First-principles data

Hg₂B₂F₇ (space group P1̄, no. 2) | r2SCAN+rVV10 | shortest B–F bond length: 1.35 Å | nearest-neighbour spacing d(Hg–Hg): 2.66 Å